Computed values

LAK on r2SCAN geometries run on amorphous In-Ga-Zn-O (In:Ga:Zn = 3:2:1), In atom (bonded to 5 O; 3.89 Å from the defect) at an O vacancy holding two H (charge 0; as two H on metals; the missing O was bonded to 2 In, 1 Ga and 1 Zn; nearest metals Zn at 1.7 Å, Ga at 2.0 Å, In at 2.8 Å, In at 2.8 Å and In at 3.2 Å) (remark: such values missed their lab check, which had only other elements; a learned potential made the glass; includes a lasting rearrangement of the glass) finished: ¹¹⁵In C_Q = 268 MHz
DFT (r2SCAN) run on amorphous InGaZnO4, In atom (bonded to 6 O; 3.76 Å from the defect) at an O vacancy holding one H (charge -1; as H on metal; the missing O was bonded to 2 In and 2 Zn; nearest metals Zn at 1.8 Å, Zn at 2.0 Å, In at 2.1 Å, In at 2.6 Å and Zn at 3.8 Å) (remark: such values missed their lab check, which had only other elements; a learned potential made the glass; it may ionize in a larger cell; metals trap two of the electrons, and in HSE06 such forms are almost never as stable as charge +1) finished: ¹¹⁵In C_Q = 165 MHz, EFG asymmetry parameter η = 0.80
HSE06 on r2SCAN geometries run on amorphous In-Ga-O with In:Ga = 1:2, In atom (bonded to 6 O; 3.75 Å from the defect) at an O vacancy (charge +2; the missing O was bonded to 2 In and 1 Ga; nearest metals Ga at 2.2 Å, In at 2.5 Å, Ga at 2.5 Å, In at 2.9 Å and In at 3.5 Å) (remark: such values missed their lab check, which had only other elements; a learned potential made the glass) finished: ¹¹⁵In C_Q = 199 MHz
HSE06 on r2SCAN geometries run on amorphous In2O3, In atom (bonded to 5 O and 1 H; to 6 O without the defect; 1.92 Å from the defect) at an O vacancy holding one H (charge +1; as H on metal; the missing O was bonded to 4 In; nearest metals In at 2.0 Å, In at 2.1 Å, In at 2.2 Å, In at 2.9 Å and In at 3.5 Å) (remark: such values missed their lab check, which had only other elements; a learned potential made the glass) finished: ¹¹⁵In C_Q = -99 MHz
HSE06 on r2SCAN geometries run on amorphous In-Ga-O with In:Ga = 2:1, In atom (bonded to 5 O; to 6 O without the defect; 2.77 Å from the defect) at interstitial H (charge +1; as a hydroxyl; nearest metals In at 2.3 Å, In at 2.5 Å, In at 2.8 Å, In at 2.8 Å and In at 2.8 Å) (remark: such values missed their lab check, which had only other elements; a learned potential made the glass) finished: ¹¹⁵In C_Q = -301 MHz
DFT (r2SCAN) run on amorphous In-Ga-Zn-O (In:Ga:Zn = 5:1:6), In atom (bonded to 5 O; 3.31 Å from the defect) at interstitial H (charge +1; as a hydroxyl; nearest metals Ga at 2.6 Å, In at 2.7 Å, In at 2.8 Å, In at 2.9 Å and Zn at 3.3 Å) (remark: such values missed their lab check, which had only other elements; a learned potential made the glass) finished: ¹¹⁵In C_Q = 270 MHz, EFG asymmetry parameter η = 0.56
LAK on r2SCAN geometries run on amorphous In-Ga-Zn-O (In:Ga:Zn = 2:3:1), In atom (bonded to 5 O; 2.68 Å from the defect) at interstitial H (charge -1; as a hydroxyl; nearest metals In at 2.6 Å, In at 2.7 Å, In at 2.7 Å, In at 2.8 Å and In at 2.9 Å) (remark: such values missed their lab check, which had only other elements; a learned potential made the glass; it may ionize in a larger cell; metals trap two of the electrons, and in HSE06 such forms are almost never as stable as charge +1; includes a lasting rearrangement of the glass) finished: ¹¹⁵In C_Q = -174 MHz
HSE06 on r2SCAN geometries run on amorphous In-Ga-O with In:Ga = 1:1, In atom (bonded to 4 O and 1 H; to 5 O without the defect; 2.01 Å from the defect) at an O vacancy holding two H (charge +2; as one H on metal and a hydroxyl; the missing O was bonded to 3 In and 1 Ga; nearest metals In at 2.0 Å, In at 2.2 Å, Ga at 2.4 Å, In at 2.8 Å and In at 3.8 Å) (remark: such values missed their lab check, which had only other elements; a learned potential made the glass) finished: ¹¹⁵In C_Q = 186 MHz
HSE06 on r2SCAN geometries run on amorphous In-Zn oxide (In:Zn = 1:2), In atom (bonded to 6 O; 3.79 Å from the defect) at interstitial H (charge +1; as a hydroxyl; nearest metals Zn at 2.4 Å, Zn at 2.5 Å, Zn at 2.5 Å, In at 2.6 Å and Zn at 2.6 Å) (remark: such values missed their lab check, which had only other elements; a learned potential made the glass; the sign means little, as η is near 1) finished: ¹¹⁵In C_Q = 106 MHz
DFT (r2SCAN) run on amorphous In-Ga-O with In:Ga = 3:1, In atom (bonded to 5 O at 2.07 to 2.21 Å), defect-free, melt-quenched sample 8 (remark: such values missed their lab check, which had only other elements; a learned potential made the glass) finished: ¹¹⁵In C_Q = 216 MHz, EFG asymmetry parameter η = 0.27
LAK on r2SCAN geometries run on amorphous In-Zn-O with In:Zn = 2:1, In atom (bonded to 5 O; 3.64 Å from the defect) at interstitial H (charge +1; as a hydroxyl; nearest metals Zn at 2.4 Å, In at 2.6 Å, Zn at 2.8 Å, In at 2.9 Å and In at 2.9 Å) (remark: such values missed their lab check, which had only other elements; a learned potential made the glass) finished: ¹¹⁵In C_Q = 340 MHz
HSE06 on r2SCAN geometries run on amorphous In-Ga-Zn-O (In:Ga:Zn = 1:2:1), In atom (neighbours O at 2.09, 2.17, 2.18, 2.19 and 2.25 Å; nearest metal Ga at 3.06 Å; 3.38 Å from the defect) at interstitial H (charge +1; as a hydroxyl; nearest metals Ga at 2.4 Å, Ga at 2.5 Å, In at 2.6 Å, Ga at 2.7 Å and In at 3.0 Å) (remark: such values missed their lab check, which had only other elements; a learned potential made the glass; the sign means little, as η is near 1) finished: ¹¹⁵In C_Q = -249 MHz, EFG asymmetry parameter η = 0.98
HSE06 on r2SCAN geometries run on amorphous In-Ga-Zn-O (In:Ga:Zn = 2:1:2), In atom (bonded to 5 O; to 6 O without the defect; 2.44 Å from the defect) at an O vacancy (charge +2; the missing O was bonded to 2 In and 1 Ga; nearest metals Ga at 2.0 Å, In at 2.4 Å, In at 2.4 Å, Zn at 3.1 Å and Ga at 3.3 Å) (remark: such values missed their lab check, which had only other elements; a learned potential made the glass) finished: ¹¹⁵In C_Q = -269 MHz
HSE06 on r2SCAN geometries run on amorphous In-Zn-O with In:Zn = 5:1, In atom (bonded to 6 O at 2.09 to 2.62 Å), defect-free, melt-quenched sample 7 (remark: such values missed their lab check, which had only other elements; a learned potential made the glass) finished: ¹¹⁵In C_Q = -311 MHz
DFT (r2SCAN) run on amorphous In-Ga-Zn-O (In:Ga:Zn = 4:1:1), In atom (bonded to 6 O at 2.10 to 2.28 Å), defect-free, melt-quenched sample 7 (remark: such values missed their lab check, which had only other elements; a learned potential made the glass) finished: ¹¹⁵In C_Q = -247 MHz, EFG asymmetry parameter η = 0.67
HSE06 on r2SCAN geometries run on amorphous In-Ga-Zn-O (In:Ga:Zn = 1:3:2), In atom (bonded to 5 O; 3.84 Å from the defect) at an O vacancy (charge +2; the missing O was bonded to 2 Ga; nearest metals Ga at 1.6 Å, Ga at 2.7 Å, Zn at 2.8 Å, Ga at 3.1 Å and In at 3.5 Å) (remark: such values missed their lab check, which had only other elements; a learned potential made the glass; includes a lasting rearrangement of the glass) finished: ¹¹⁵In C_Q = -211 MHz
DFT (r2SCAN) run on amorphous In-Zn-O with In:Zn = 1:1, In atom (bonded to 6 O at 2.14 to 2.28 Å), defect-free, melt-quenched sample 7 (remark: such values missed their lab check, which had only other elements; a learned potential made the glass) finished: ¹¹⁵In C_Q = 124 MHz, EFG asymmetry parameter η = 0.19
DFT (r2SCAN) run on amorphous In-Ga-Zn-O (In:Ga:Zn = 3:1:1), In atom (bonded to 6 O; 2.81 Å from the defect) at interstitial H (charge -1; as a hydroxyl; nearest metals Ga at 2.4 Å, Zn at 2.5 Å, In at 2.6 Å, In at 2.8 Å and In at 2.9 Å) (remark: such values missed their lab check, which had only other elements; a learned potential made the glass; it may ionize in a larger cell; metals trap two of the electrons, and in HSE06 such forms are almost never as stable as charge +1; includes a lasting rearrangement of the glass) finished: ¹¹⁵In C_Q = -210 MHz, EFG asymmetry parameter η = 0.67
DFT (r2SCAN) run on amorphous In-Ga-Zn-O (In:Ga:Zn = 1:4:1), In atom (bonded to 5 O at 2.05 to 2.19 Å), defect-free, melt-quenched sample 8 (remark: such values missed their lab check, which had only other elements; a learned potential made the glass) finished: ¹¹⁵In C_Q = 200 MHz, EFG asymmetry parameter η = 0.18